First-principles data

crystal  case  functional  remark  O 1s XPS binding energy shift (initial-state approximation) referenced to the mean of all O sites in the defect-free film [eV]  initial-state O 1s core-level binding energy shift relative to the same atom in the defect-free structure [eV]
glassy InGaZnO₄  O atom (bonded to 3 In; 2.67 Å from the defect) at an O vacancy holding one H (charge -1; as H on metal; the missing O was bonded to 3 In and 1 Ga; nearest metals In at 2.1 Å, In at 2.3 Å, Ga at 2.4 Å, In at 2.6 Å and Ga at 3.7 Å)  r2SCAN meta-GGA  not checked against measurements; a learned potential made the glass; metals trap two of the electrons, and in HSE06 such forms are almost never as stable as charge +1; without the cell's charged background, about 0.2 eV higher per unit of positive charge; with the core hole its sign may differ  -0.38  -0.09